{"formula": "wurtzite mercury(II) telluride", "case": "+1.5% biaxial strain in the (11-20) plane", "xc": "Stillinger-Weber (force field)", "strain energy per atom [meV atom⁻¹]": 2.905, "mean in-plane stress (negative in compression) [GPa]": 0.919}
{"formula": "SrCaTi2O6", "sg": "I-42m", "case": "-0.5% uniaxial strain along [110]", "xc": "r2SCAN meta-GGA", "strain energy per atom [meV atom⁻¹]": 0.310, "stress along the uniaxial loading direction (positive for tension) [GPa]": -1.383}
{"formula": "ordered Mg₀.₄Zn₀.₆O", "sg": "No. 44", "case": "-3% uniaxial strain along [100]", "xc": "MACE-MPA-0 (machine-learned potential)", "strain energy per atom [meV atom⁻¹]": 4.586, "stress along the uniaxial loading direction (positive for tension) [GPa]": -4.028}
{"formula": "Ge₂SbGaTe₅", "sg": "No. 156", "case": "+1.5% biaxial strain in the (0001) plane", "xc": "rev-vdW-DF2", "strain energy per atom [meV atom⁻¹]": 2.244, "mean in-plane stress (negative in compression) [GPa]": 0.949}
{"formula": "PtNiSi₂", "sg": "No. 31", "case": "-0.8% biaxial strain in the (100) plane", "xc": "MACE-MPA-0 (machine-learned potential)", "strain energy per atom [meV atom⁻¹]": 0.993, "mean in-plane stress (negative in compression) [GPa]": -1.442}
{"formula": "MgZn4O5", "sg": "C2/m", "case": "-1.5% biaxial strain in the (001) plane", "xc": "r2SCAN meta-GGA", "strain energy per atom [meV atom⁻¹]": 4.182, "mean in-plane stress (negative in compression) [GPa]": -4.753}
{"formula": "Mg₃CdZn₂O₆", "sg": "No. 8", "case": "+1.2% biaxial strain in the (001) plane", "xc": "DFT (PBEsol)", "strain energy per atom [meV atom⁻¹]": 1.636, "mean in-plane stress (negative in compression) [GPa]": 1.875}
{"formula": "β-Ge3N4", "sg": "P63/m", "case": "-2.25% uniaxial strain along [1-100], other dimensions held", "xc": "PET-OMat-S+D3(BJ) (machine-learned potential)", "strain energy per atom [meV atom⁻¹]": 5.750, "stress along the uniaxial loading direction (positive for tension) [GPa]": -6.546}
{"formula": "ordered Fe₂As₀.₅P₀.₅", "sg": "No. 99", "case": "+2.4% biaxial strain in the (001) plane, other dimensions held", "xc": "DFT (PBEsol)", "remark": "doubtful", "strain energy per atom [meV atom⁻¹]": 14.41}
{"formula": "HgIn", "sg": "No. 166", "case": "-1.2% biaxial strain in the (0001) plane", "xc": "r2SCAN meta-GGA", "remark": "doubtful: the k-mesh, or the interpolation on it, may be too coarse", "strain energy per atom [meV atom⁻¹]": 0.737, "mean in-plane stress (negative in compression) [GPa]": -0.585}
{"formula": "ordered CsGeBr₁.₅I₁.₅", "sg": "No. 8", "case": "-3.6% biaxial strain in the (001) plane", "xc": "DFT (PBEsol)", "remark": "doubtful", "strain energy per atom [meV atom⁻¹]": 14.37}
{"formula": "GaIn5N6", "sg": "P3m1", "case": "+2.4% uniaxial strain along [0001]", "xc": "GFN1-xTB (tight binding)", "strain energy per atom [meV atom⁻¹]": 3.220, "stress along the uniaxial loading direction (positive for tension) [GPa]": 2.644}
{"formula": "K₄InTaCl₁₂", "sg": "No. 166", "case": "-3% biaxial strain in the (0001) plane", "xc": "DFT (PBEsol)", "strain energy per atom [meV atom⁻¹]": 5.937, "mean in-plane stress (negative in compression) [GPa]": -1.005}
{"formula": "In4Te2SeS", "sg": "Fmm2", "case": "+2% biaxial strain in the (010) plane, other dimensions held", "xc": "PET-OMat-S (machine-learned potential)", "strain energy per atom [meV atom⁻¹]": 4.220, "mean in-plane stress (negative in compression) [GPa]": 1.049}
{"formula": "Ag4CuAl5", "sg": "P-6m2", "case": "+2.25% shear strain between [11-20] and [0001]", "xc": "PET-MAD-S 1.6 (machine-learned potential)", "strain energy per atom [meV atom⁻¹]": 0.765, "shearing stress [GPa]": 0.682}
{"formula": "YBiV₂O₈", "sg": "No. 119", "case": "-1.5% biaxial strain in the (110) plane", "xc": "DFT (PBEsol)", "strain energy per atom [meV atom⁻¹]": 3.365, "mean in-plane stress (negative in compression) [GPa]": -2.524}